Calculated properties

* tetragonal PtCoAl₄ (I422, tetragonal): LDA (remark: doubtful: it includes the strain energy of another functional's geometry) heat of formation -0.5 eV per atom